formula & system & method & remark & result \\
\hline
SiO$_2$/4H-SiC(1-100) stack & Si dangling bond (backed by three C) (charge 0; spin moment 1 μB; 0.4 Å into the 4H-SiC from the interface; nearest its centre are Si at 0.0 Å, C at 1.9 Å and C at 1.9 Å) in a stack & PBEsol on HSE06 geometries & atoms' shifts narrowly missed their lab check; one small model of the interface & defect-induced ΔE$_B$(Si 2p) (initial state, averaged over 5 atoms 3.1 Å from the defect center) 0.00 eV; defect-induced initial-state Si 2p core-level shift for one atom 3.3 Å from the defect center 0.01 eV; defect-induced initial-state O 1s core-level shift for one atom 3.4 Å from the defect center 0.05 eV; defect-induced ΔE$_B$(C 1s) (initial state, averaged over 2 atoms 3.5 Å from the defect center) 0.01 eV \\
SiO2 on Si(001) & Si dangling bond (backed by three Si, a centre of the Pb family) (charge -1; 0.8 Å into the Si from the interface; nearest its centre are Si at 0.0 Å, Si at 2.3 Å and Si at 2.4 Å) in a stack & PBEsol on HSE06 geometries & atoms' shifts narrowly missed their lab check; one small model of the interface & defect-induced initial-state Si 2p core-level shift for one atom 0.0 Å from the defect center -1.12 eV; defect-induced initial-state Si 2p core-level shift for one atom 2.3 Å from the defect center -0.50 eV; defect-induced Si 2p core-level binding energy shift (initial-state approximation, single atom at 2.4 Å from the defect centre, lower-valued of 2 groups there) -0.63 eV; initial-state Si 2p core-electron binding energy shift (ΔCEBE) induced by the defect on one atom lying 2.4 Å from its centre, the higher in value of 2 classes at that radius -0.53 eV; defect-induced initial-state O 1s core-level shift for one atom 3.3 Å from the defect center -0.60 eV; defect-induced initial-state O 1s core-level shift for one atom 3.4 Å from the defect center -0.57 eV \\